Simulation summary

Y2SiCl2 (R-3m) was studied in HSE06+D3, where its formation energy per atom equals -1.82 eV atom⁻¹.